Simulation summary

According to RPBE on rescaled rev-vdW-DF2 geometries, O substituting for one Co atom at a depth of 0.1 Å in Co/Si-terminated CoSi(100) (O displaced from the lattice site after relaxation) (remark: the same calculation in rev-vdW-DF2 missed its lab check on pure metals; the clean slab may be magnetic) has a substitution energy (O taken from gaseous H2O minus H2, Co returned to ferromagnetic solid Co) of 0.23 eV. At the r2SCAN+rVV10 on rescaled rev-vdW-DF2 geometries level, Si in place of one Cu atom 4.1 Å below the Cu(111) surface (remark: the same calculation in rev-vdW-DF2 missed its lab check on pure metals) shows a substitution energy (Si taken from solid Si, Cu returned to solid Cu) of -0.32 eV. At the RPBE on rescaled rev-vdW-DF2 geometries level, one As atom filling a single Si vacancy in the uppermost plane of the Ni/Si-terminated NiSi (010) facet (lattice parameters b < a < c) (remark: the same calculation in rev-vdW-DF2 missed its lab check on pure metals) shows a substitution energy (As taken from gaseous AsH3 minus 3/2 H2, Si returned to solid Si) of -0.83 eV and a segregation energy (from the like site 5.0 Å deep, negative if this site is favored) of -1.20 eV. At the RPBE on rescaled rev-vdW-DF2 geometries level, Rh in place of one Ti atom 1.0 Å below the Si-terminated C54-TiSi2(111) surface (axes a < b < c) (remark: the same calculation in rev-vdW-DF2 missed its lab check on pure metals; the clean surface is partly reconstructed) shows a substitution energy (Rh taken from solid Rh, Ti returned to solid Ti) of -0.29 eV and a segregation energy (from the like site 4.7 Å deep, negative if this site is favored) of -0.99 eV. At the rev-vdW-DF2 level, substitutional Si at a site 4.6 Å below the Ru(10-10) surface (remark: this method missed its lab check on pure metals) shows a substitution energy (Si taken from solid Si, Ru returned to solid Ru) of -0.29 eV. At the r2SCAN+rVV10 on rescaled rev-vdW-DF2 geometries level, the tetragonal MoSi2(110) surface (Mo/Si-terminated) containing one Ge-on-Si point defect at a depth of 4.5 Å (remark: the same calculation in rev-vdW-DF2 missed its lab check on pure metals) shows a substitution energy (Ge taken from solid Ge, Si returned to solid Si) of 0.65 eV. At the r2SCAN+rVV10 on rescaled rev-vdW-DF2 geometries level, Si in place of one W atom 3.1 Å below the Si-terminated tetragonal WSi2(112) surface (Si displaced from the lattice site after relaxation) (remark: the same calculation in rev-vdW-DF2 missed its lab check on pure metals; a host atom moved far off its site) shows a substitution energy (Si taken from solid Si, W returned to solid W) of 3.25 eV and a segregation energy (from the like site 5.1 Å deep, negative if this site is favored) of -0.77 eV. According to r2SCAN+rVV10 on rescaled rev-vdW-DF2 geometries, Br substituting for one Co atom at a depth of 1.9 Å in Co/Si-terminated CoSi2(110) (remark: the same calculation in rev-vdW-DF2 missed its lab check on pure metals; metastable, as the impurity lies over 1 eV lower away from the site) has a substitution energy (Br taken from gaseous HBr minus ½ H2, Co returned to ferromagnetic solid Co) of 3.81 eV and a segregation energy (from the like site 3.8 Å deep, negative if this site is favored) of -0.49 eV. According to RPBE on r2SCAN geometries, substitutional tantalum on an titanium site in a-Ti42Si8N50 (sample mean, one value per site) (remark: not checked against measurements; a learned potential made the glass) has a substitution energy (against bulk Ta and bulk Ti) of 1.16 eV. At the RPBE on rescaled rev-vdW-DF2 geometries level, As substituting for one Si atom at a depth of 2.6 Å in Si/Ti-terminated Ti5Si3(0001) (remark: the same calculation in rev-vdW-DF2 missed its lab check on pure metals) shows a substitution energy (As taken from gaseous AsH3 minus 3/2 H2, Si returned to solid Si) of -0.66 eV and a segregation energy (from the like site 5.1 Å deep, negative if this site is favored) of 0.02 eV. According to rev-vdW-DF2, Zr in place of one Al atom 4.9 Å below the Al/Sc-terminated Al3Sc(111) surface (remark: this method missed its lab check on pure metals) has a substitution energy (Zr taken from solid Zr, Al returned to solid Al) of 1.09 eV. According to BEEF-vdW on rescaled rev-vdW-DF2 geometries, substitutional Al at a lattice site 1.7 Å below the ferromagnetic Ni(100) surface (remark: the same calculation in rev-vdW-DF2 missed its lab check on pure metals) has a substitution energy (Al taken from solid Al, Ni returned to ferromagnetic solid Ni) of -1.55 eV and a segregation energy (from the like site 5.2 Å deep, negative if this site is favored) of 0.01 eV. At the rev-vdW-DF2 level, Mg in place of one W atom 4.6 Å below the W(100) surface (remark: this method missed its lab check on pure metals) shows a substitution energy (Mg taken from solid Mg, W returned to solid W) of 1.65 eV. According to rev-vdW-DF2, substitutional Zr at a site 2.2 Å below the Rh(111) surface (remark: this method missed its lab check on pure metals) has a substitution energy (Zr taken from solid Zr, Rh returned to solid Rh) of -2.69 eV and a segregation energy (from the like site 4.3 Å deep, negative if this site is favored) of -0.57 eV. At the r2SCAN+rVV10 on rescaled rev-vdW-DF2 geometries level, Cl in place of one Pt atom 4.6 Å below the Pt(111) surface (remark: the same calculation in rev-vdW-DF2 missed its lab check on pure metals) shows a substitution energy (Cl taken from gaseous HCl minus ½ H2, Pt returned to solid Pt) of 3.48 eV. According to r2SCAN+rVV10 on rescaled rev-vdW-DF2 geometries, substitutional Ga at the Ru site 0.2 Å below the Ru/Si-terminated (110) surface of CsCl-type RuSi (remark: the same calculation in rev-vdW-DF2 missed its lab check on pure metals) has a substitution energy (Ga taken from gaseous GaH3 minus 3/2 H2, Ru returned to solid Ru) of -0.16 eV and a segregation energy (from the like site 4.2 Å deep, negative if this site is favored) of -2.18 eV. According to RPBE on rescaled rev-vdW-DF2 geometries, Al-terminated γ-TiAl(110) with one Ti atom replaced by F at a depth of 4.2 Å (orientation in four-atom-cell notation, F does not stay on the site upon relaxation) (remark: the same calculation in rev-vdW-DF2 missed its lab check on pure metals) has a substitution energy (F taken from gaseous HF minus ½ H2, Ti returned to solid Ti) of 1.85 eV. At the RPBE on rescaled rev-vdW-DF2 geometries level, the Al/Rh-terminated (110) face of RhAl with one nitrogen atom substituted at a top-layer aluminum site (N displaced from the lattice site after relaxation) (remark: the same calculation in rev-vdW-DF2 missed its lab check on pure metals; metastable, as the impurity lies lower away from the site) shows a substitution energy (N taken from gaseous NH3 minus 3/2 H2, Al returned to solid Al) of 4.67 eV and a segregation energy (from the like site 4.3 Å deep, negative if this site is favored) of -1.36 eV. According to rev-vdW-DF2, a substitutional boron impurity on a host site 4.0 Å below the stepped (321) face of molybdenum (remark: this method missed its lab check on pure metals) has a substitution energy (B taken from gaseous BH3 minus 3/2 H2, Mo returned to solid Mo) of 0.88 eV. At the DFT-r2SCAN level, substitutional aluminum on an tantalum site in a-TaN (sample mean, one value per site) (remark: not checked against measurements; a learned potential made the glass) shows a substitution energy (against bulk Al and bulk Ta) of 0.64 eV. At the RPBE on rescaled rev-vdW-DF2 geometries level, Ge in place of one Al atom 2.3 Å below the Al-terminated θ-CuAl2(001) surface (remark: the same calculation in rev-vdW-DF2 missed its lab check on pure metals) shows a substitution energy (Ge taken from solid Ge, Al returned to solid Al) of 0.54 eV. At the r2SCAN+rVV10 on rescaled rev-vdW-DF2 geometries level, substitutional Cl at a site 1.8 Å below the Ir(100) surface (remark: the same calculation in rev-vdW-DF2 missed its lab check on pure metals; the real surface reconstructs, unlike this one; metastable, as the impurity lies over 1 eV lower away from the site) shows a substitution energy (Cl taken from gaseous HCl minus ½ H2, Ir returned to solid Ir) of 5.40 eV and a segregation energy (from the like site 3.8 Å deep, negative if this site is favored) of 0.17 eV. At the RPBE on rescaled rev-vdW-DF2 geometries level, S substituting for one Al atom in the outermost atomic layer of Al-terminated Al3Ti(110) (remark: the same calculation in rev-vdW-DF2 missed its lab check on pure metals) shows a substitution energy (S taken from gaseous H2S minus H2, Al returned to solid Al) of -0.63 eV. At the RPBE on rescaled rev-vdW-DF2 geometries level, B in place of one Ti atom 4.2 Å below the TiN(100) surface (B relaxes off the site) (remark: the same calculation in rev-vdW-DF2 missed its lab check on pure metals; run without spin, though it may be magnetic) shows a substitution energy (B taken from gaseous BH3 minus 3/2 H2, Ti returned to solid Ti) of 2.99 eV.